| crystal | space group | theory | result |
|---|---|---|---|
| Li3Ni(CO3)(PO4) | P21/m, monoclinic | r2SCAN+U | mean Bader basin volume (Li) 3.3 Å³; mean Bader basin volume (Ni) 9.0 Å³; mean Bader basin volume (C) 3.4 Å³; mean Bader basin volume (P) 2.7 Å³; mean Bader basin volume (O) 14.8 Å³ |
| VF3 | P21/c | r2SCAN+U | mean Bader basin volume (V) 7.8 Å³; mean Bader basin volume (F) 14.3 Å³ |
| Sc3Ga2 | I4/mcm, tetragonal | r2SCAN meta-GGA | mean Bader basin volume (Sc) 13.0 Å³; mean Bader basin volume (Ga) 31.3 Å³ |
| Sc2Cr2Ge2C | I4/mmm, tetragonal | r2SCAN meta-GGA | mean Bader basin volume (Sc) 11.5 Å³; mean Bader basin volume (Cr) 10.5 Å³; mean Bader basin volume (Ge) 27.1 Å³; mean Bader basin volume (C) 11.4 Å³ |
| BaV2F12 | C2 | r2SCAN+rVV10 | mean Bader basin volume (Ba) 22.6 Å³; mean Bader basin volume (V) 5.7 Å³; mean Bader basin volume (F) 13.9 Å³ |
| layered Li2MnO3 | - | r2SCAN+U | mean Bader basin volume (Li) 2.8 Å³; mean Bader basin volume (Mn) 6.5 Å³; mean Bader basin volume (O) 12.4 Å³ |
| KAg3S2 | Fd-3m | r2SCAN meta-GGA | mean Bader basin volume (K) 19.9 Å³; mean Bader basin volume (Ag) 21.5 Å³; mean Bader basin volume (S) 28.1 Å³ |
| Nb3WMn8 | P3m1 | r2SCAN meta-GGA | mean Bader basin volume (Nb) 15.7 Å³; mean Bader basin volume (W) 19.6 Å³; mean Bader basin volume (Mn) 13.2 Å³ |
| BaPuV2O8 | C2/m, monoclinic | r2SCAN+U | mean Bader basin volume (Ba) 25.9 Å³; mean Bader basin volume (Pu) 16.4 Å³; mean Bader basin volume (V) 7.7 Å³; mean Bader basin volume (O) 17.8 Å³ |
| gold(III) phosphate | I-4, tetragonal | r2SCAN meta-GGA | mean Bader basin volume (Au) 18.8 Å³; mean Bader basin volume (P) 2.9 Å³; mean Bader basin volume (O) 13.3 Å³ |
| K2Hg(BrO3)2(NO3)2 | Pnnm, orthorhombic | r2SCAN meta-GGA | mean Bader basin volume (K) 19.3 Å³; mean Bader basin volume (Hg) 17.9 Å³; mean Bader basin volume (N) 5.5 Å³; mean Bader basin volume (Br) 15.9 Å³; mean Bader basin volume (O) 15.6 Å³ |
| Ba2ScP2 | Ibam | r2SCAN+rVV10 | mean Bader basin volume (Ba) 30.3 Å³; mean Bader basin volume (Sc) 12.0 Å³; mean Bader basin volume (P) 38.9 Å³ |
| MgPtAu2 | P4/mmm | r2SCAN meta-GGA | mean Bader basin volume (Mg) 5.3 Å³; mean Bader basin volume (Pt) 20.6 Å³; mean Bader basin volume (Au) 19.8 Å³ |
| Cs3K2UO6 | C2/m, monoclinic | r2SCAN meta-GGA | mean Bader basin volume (Cs) 33.1 Å³; mean Bader basin volume (K) 19.9 Å³; mean Bader basin volume (U) 14.2 Å³; mean Bader basin volume (O) 16.9 Å³ |
| LiTl3Se2 | C2/m, monoclinic | r2SCAN+rVV10 | mean Bader basin volume (Li) 3.9 Å³; mean Bader basin volume (Tl) 33.0 Å³; mean Bader basin volume (Se) 35.6 Å³ |
| CeGe2O6 | C2/c | r2SCAN meta-GGA | mean Bader basin volume (Ce) 16.6 Å³; mean Bader basin volume (Ge) 7.9 Å³; mean Bader basin volume (O) 17.0 Å³ |
| K2AgPbF6 | P21/c, monoclinic | r2SCAN meta-GGA | mean Bader basin volume (K) 20.0 Å³; mean Bader basin volume (Ag) 17.1 Å³; mean Bader basin volume (Pb) 18.7 Å³; mean Bader basin volume (F) 16.6 Å³ |
| ThPu2C2 | R-3m, rhombohedral | r2SCAN meta-GGA | mean Bader basin volume (Th) 20.7 Å³; mean Bader basin volume (Pu) 28.9 Å³; mean Bader basin volume (C) 15.1 Å³ |
| YAuTe2 | Cm, monoclinic | r2SCAN+rVV10 | mean Bader basin volume (Y) 15.8 Å³; mean Bader basin volume (Au) 26.3 Å³; mean Bader basin volume (Te) 38.6 Å³ |
| K2AgCoF6 | Immm, orthorhombic | r2SCAN+U | mean Bader basin volume (K) 20.1 Å³; mean Bader basin volume (Ag) 17.3 Å³; mean Bader basin volume (Co) 7.2 Å³; mean Bader basin volume (F) 14.8 Å³ |
| C3H12GaP | P21/m | r2SCAN+rVV10 | mean Bader basin volume (Ga) 17.5 Å³; mean Bader basin volume (C) 12.7 Å³; mean Bader basin volume (P) 12.6 Å³; mean Bader basin volume (H) 8.1 Å³ |
| Sr5Ca2Sn3N2 | Cmmm, orthorhombic | r2SCAN meta-GGA | mean Bader basin volume (Sr) 20.7 Å³; mean Bader basin volume (Ca) 15.9 Å³; mean Bader basin volume (Sn) 51.1 Å³; mean Bader basin volume (N) 21.3 Å³ |
| Tl2ReCl5F | I4mm | r2SCAN+rVV10 | mean Bader basin volume (Tl) 29.7 Å³; mean Bader basin volume (Re) 12.7 Å³; mean Bader basin volume (Cl) 26.7 Å³; mean Bader basin volume (F) 17.0 Å³ |
| YMgSn | I4/mmm | r2SCAN meta-GGA | mean Bader basin volume (Y) 18.4 Å³; mean Bader basin volume (Mg) 10.8 Å³; mean Bader basin volume (Sn) 47.3 Å³ |
| C3H14N2O11S2U | P2/c, monoclinic | r2SCAN+rVV10 | mean Bader basin volume (N) 12.1 Å³; mean Bader basin volume (H) 4.0 Å³; mean Bader basin volume (U) 14.5 Å³; mean Bader basin volume (C) 8.0 Å³; mean Bader basin volume (O) 16.0 Å³; mean Bader basin volume (S) 3.5 Å³ |
| Rb5KBr6 | C2/m | r2SCAN+rVV10 | mean Bader basin volume (Rb) 29.5 Å³; mean Bader basin volume (K) 22.9 Å³; mean Bader basin volume (Br) 48.9 Å³ |
| potassium calcium trifluoride | Pnma, orthorhombic | r2SCAN meta-GGA | mean Bader basin volume (K) 19.6 Å³; mean Bader basin volume (Ca) 11.5 Å³; mean Bader basin volume (F) 17.2 Å³ |
| Ca2SnBi6 | C2/m, monoclinic | r2SCAN+rVV10 | mean Bader basin volume (Ca) 15.1 Å³; mean Bader basin volume (Sn) 31.5 Å³; mean Bader basin volume (Bi) 36.0 Å³ |
| Ba2Pd4InGa3 | P-4m2, tetragonal | r2SCAN meta-GGA | mean Bader basin volume (Ba) 25.3 Å³; mean Bader basin volume (Pd) 23.6 Å³; mean Bader basin volume (In) 21.5 Å³; mean Bader basin volume (Ga) 18.1 Å³ |
| Na4MoO2N2 | P-1, triclinic | r2SCAN meta-GGA | mean Bader basin volume (Na) 9.2 Å³; mean Bader basin volume (Mo) 12.5 Å³; mean Bader basin volume (O) 20.0 Å³; mean Bader basin volume (N) 22.1 Å³ |
| MgCrP2O7 | P-1, triclinic | r2SCAN+U | mean Bader basin volume (Mg) 4.8 Å³; mean Bader basin volume (Cr) 11.5 Å³; mean Bader basin volume (P) 2.7 Å³; mean Bader basin volume (O) 14.2 Å³ |
| ScZr3Ru4 | R-3m, rhombohedral | r2SCAN meta-GGA | mean Bader basin volume (Sc) 10.0 Å³; mean Bader basin volume (Zr) 13.0 Å³; mean Bader basin volume (Ru) 21.9 Å³ |